We ran DFT-r2SCAN on TiBi2CaO6 (R3) and found that its mean Bader charge (Ca) is 1.57 e, its mean Bader charge (Bi) is 1.91 e, its mean Bader charge (Ti) is 2.31 e and its mean Bader charge (O) is -1.29 e.
We ran DFT-r2SCAN on CuHf2Si4 (Cmcm) and found that its mean Bader charge (Hf) is 1.48 e, its mean Bader charge (Cu) is -0.27 e and its mean Bader charge (Si) is -0.67 e.
When La4RuSi (C2/c) is calculated with DFT-r2SCAN, the mean Bader charge (La) is 0.88 e, the mean Bader charge (Ru) is -1.61 e and the mean Bader charge (Si) is -1.92 e.
We ran r2SCAN+rVV10 on Mg2P2Se6 (C2/m) and found that its mean Bader charge (Mg) is 1.67 e, its mean Bader charge (P) is 0.43 e and its mean Bader charge (Se) is -0.70 e.
When Cu2MgLa (Pmmn) is calculated with DFT-r2SCAN, the mean Bader charge (La) is 1.27 e, the mean Bader charge (Mg) is 1.31 e and the mean Bader charge (Cu) is -1.29 e.
When Sn3Ru4Sc (I4/mmm) is calculated with DFT-r2SCAN, the mean Bader charge (Sc) is 1.56 e, the mean Bader charge (Ru) is -0.81 e and the mean Bader charge (Sn) is 0.56 e.
When Rb5GeP3 (Pnma) is calculated with r2SCAN+rVV10, the mean Bader charge (Rb) is 0.74 e, the mean Bader charge (Ge) is 0.38 e and the mean Bader charge (P) is -1.36 e.
We ran DFT-r2SCAN on GaNi5Si (P4/mmm) and found that its mean Bader charge (Ni) is -0.21 e, its mean Bader charge (Ga) is 0.43 e and its mean Bader charge (Si) is 0.63 e.
We ran DFT-r2SCAN on NiFeAs6 (C2/m) and found that its mean Bader charge (Fe) is 0.25 e, its mean Bader charge (Ni) is 0.09 e and its mean Bader charge (As) is -0.06 e.
We ran DFT-r2SCAN on MnPd4Zn5 (P4/mmm) and found that its mean Bader charge (Mn) is 0.45 e, its mean Bader charge (Pd) is -0.51 e and its mean Bader charge (Zn) is 0.32 e.
When InMnSr2S5 (Cmc21) is calculated with DFT-r2SCAN, the mean Bader charge (Sr) is 1.55 e, the mean Bader charge (Mn) is 1.32 e, the mean Bader charge (In) is 1.33 e and the mean Bader charge (S) is -1.15 e.
We ran r2SCAN+U on CoCaF5 (C2/m) and found that its mean Bader charge (Ca) is 1.72 e, its mean Bader charge (Co) is 2.03 e and its mean Bader charge (F) is -0.75 e.
We ran DFT-r2SCAN on Sr3Se2O6I2 (C2) and found that its mean Bader charge (Sr) is 1.65 e, its mean Bader charge (Se) is 2.02 e, its mean Bader charge (I) is -0.76 e and its mean Bader charge (O) is -1.25 e.
We ran DFT-r2SCAN on K3Cu2Cl9 (P-3m1) and found that its mean Bader charge (K) is 0.89 e, its mean Bader charge (Cu) is 1.10 e and its mean Bader charge (Cl) is -0.54 e.
We ran DFT-r2SCAN on AlCuHf (P-62m) and found that its mean Bader charge (Hf) is 1.46 e, its mean Bader charge (Cu) is -2.41 e and its mean Bader charge (Al) is 0.94 e.
When K2FrI3 (P-3m1) is calculated with r2SCAN+rVV10, the mean Bader charge (Fr) is 0.81 e, the mean Bader charge (K) is 0.83 e and the mean Bader charge (I) is -0.82 e.
When Ti2Mn2CoS8 (C2/m) is calculated with DFT-r2SCAN, the mean Bader charge (Co) is 0.77 e, the mean Bader charge (Mn) is 1.33 e, the mean Bader charge (Ti) is 1.83 e and the mean Bader charge (S) is -0.89 e.
When MnPdPtIn (I-4m2) is calculated with DFT-r2SCAN, the mean Bader charge (Mn) is 0.95 e, the mean Bader charge (Pd) is -0.56 e, the mean Bader charge (Pt) is -1.14 e and the mean Bader charge (In) is 0.75 e.
When Ga2AgCa5 (I4/mcm) is calculated with DFT-r2SCAN, the mean Bader charge (Ca) is 1.27 e, the mean Bader charge (Ag) is -2.16 e and the mean Bader charge (Ga) is -2.09 e.
When GaCu2Pt4 (P1) is calculated with DFT-r2SCAN, the mean Bader charge (Pt) is -0.40 e, the mean Bader charge (Cu) is 0.34 e and the mean Bader charge (Ga) is 0.90 e.
We ran DFT-r2SCAN on In4Ag4Ba (P42/nmc) and found that its mean Bader charge (Ba) is 1.33 e, its mean Bader charge (Ag) is -0.49 e and its mean Bader charge (In) is 0.15 e.
We ran DFT-r2SCAN on VNaN2 (I-42d) and found that its mean Bader charge (Na) is 0.86 e, its mean Bader charge (V) is 1.98 e and its mean Bader charge (N) is -1.42 e.
When NpMnBr5 (C2/c) is calculated with r2SCAN+U, the mean Bader charge (Mn) is 1.34 e, the mean Bader charge (Np) is 2.02 e and the mean Bader charge (Br) is -0.67 e.
We ran r2SCAN+rVV10 on C18H16Cl2N2O2 (P-1) and found that its mean Bader charge (C) is 0.17 e, its mean Bader charge (H) is 0.17 e, its mean Bader charge (O) is -1.27 e, its mean Bader charge (N) is -1.34 e and its mean Bader charge (Cl) is -0.26 e.
When Y6Rh2Au (Immm) is calculated with DFT-r2SCAN, the mean Bader charge (Y) is 1.20 e, the mean Bader charge (Rh) is -2.26 e and the mean Bader charge (Au) is -2.68 e.
When Sc5P3 (P63/mcm) is calculated with DFT-r2SCAN, the mean Bader charge (Sc) is 1.35 e and the mean Bader charge (P) is -2.15 e.
We ran r2SCAN+rVV10 on C2H6N10 (P-1) and found that its mean Bader charge (C) is 1.43 e, its mean Bader charge (H) is 0.44 e and its mean Bader charge (N) is -0.55 e.
When V8Nb3Ti (P3m1) is calculated with DFT-r2SCAN, the mean Bader charge (Ti) is 1.19 e, the mean Bader charge (Nb) is 0.30 e and the mean Bader charge (V) is -0.26 e.
We ran r2SCAN+rVV10 on YCa5Te6 (C2/m) and found that its mean Bader charge (Ca) is 1.44 e, its mean Bader charge (Y) is 1.79 e and its mean Bader charge (Te) is -1.50 e.
When RbAcGeSe4 (P21/m) is calculated with r2SCAN+rVV10, the mean Bader charge (Rb) is 0.83 e, the mean Bader charge (Ac) is 2.03 e, the mean Bader charge (Ge) is 1.00 e and the mean Bader charge (Se) is -0.97 e.
We ran r2SCAN+U on CoK2P4O12 (Cc) and found that its mean Bader charge (K) is 0.90 e, its mean Bader charge (Co) is 1.52 e, its mean Bader charge (P) is 3.87 e and its mean Bader charge (O) is -1.57 e.
When EuAcPd4 (F-43m) is calculated with DFT-r2SCAN, the mean Bader charge (Eu) is 1.20 e, the mean Bader charge (Ac) is 1.54 e and the mean Bader charge (Pd) is -0.69 e.